First-principles data

SOGGA run on tetragonal Ca2La2Ru (#123) finished: density of states within about 0.4 eV of the Fermi level = 0.982 states/eV per atom
r²SCAN+SOC run on tetragonal RuRhPt6 (#123) finished: density of states within about 0.4 eV of the Fermi level = 1.351 states/eV per atom
DFT-r2SCAN run on tetragonal MgY4Ga3 (#123), neutral vacant Ga site (site 2 of 3), calculated in a cell of 32 atoms finished: density of states within about 0.4 eV of the Fermi level = 0.634 states/eV per atom
DFT-HSE06 run on La6RuIr2Rh (R3), Zr substituting for La (site 2 of 2), 1 in 18 finished: density of states within about 0.4 eV of the Fermi level = 0.469 states/eV per atom
DFT-PBEsol run on filled skutterudite SrPt4Ge12, Al-for-Ge substitution, 1 in every 24 substituted finished: density of states within about 0.4 eV of the Fermi level = 0.472 states/eV per atom
DFT-r2SCAN run on A15 Nb3Ge (#223), Na-for-Ge substitution, 1 in every 8 substituted finished: density of states within about 0.4 eV of the Fermi level = 1.005 states/eV per atom
HSE12 run on tetragonal LaIrRhSnP (#129) finished: density of states within about 0.4 eV of the Fermi level = 0.286 states/eV per atom
DFT-r2SCAN run on ScRhCu4 (F-43m), Hf substituting for Sc, 1 in 4 finished: density of states within about 0.4 eV of the Fermi level = 0.606 states/eV per atom
r²SCAN+SOC run on hexagonal Zr4GaSnN2 (#187), neutral Zr-on-Ga antisite, calculated in a cell of 32 atoms finished: density of states within about 0.4 eV of the Fermi level = 0.445 states/eV per atom
r²SCAN+D3(BJ) run on cubic AuInSb (#216), Bi-for-Sb substitution, 1 in every 8 substituted finished: density of states within about 0.4 eV of the Fermi level = 0.494 states/eV per atom
DFT-PBEsol run on rhombohedral Ba3BiO (#166), Si-for-Bi substitution, 1 in every 7 substituted finished: density of states within about 0.4 eV of the Fermi level = 0.468 states/eV per atom
DFT-HSE06 run on TaNb2CrN2 (P4/nmm), Mn substituting for Cr, 1 in 8 finished: density of states within about 0.4 eV of the Fermi level = 0.393 states/eV per atom
vdW-DF-C09 run on tetragonal YAl6 (#125) finished: density of states within about 0.4 eV of the Fermi level = 0.289 states/eV per atom
DFT-PBEsol run on tetragonal RuCo2Ni (#123) finished: density of states within about 0.4 eV of the Fermi level = 1.437 states/eV per atom, spin polarisation near the Fermi level = -4.07 %, largest spin moment on one atom = 1.250 μB
DFT-r2SCAN run on LaAuIn5 (P4/mmm), neutral La-on-In antisite (12-fold site), 28-atom cell finished: density of states within about 0.4 eV of the Fermi level = 0.407 states/eV per atom
DFT-HSE06 run on monoclinic Sr4RhAg (#15) finished: density of states within about 0.4 eV of the Fermi level = 0.501 states/eV per atom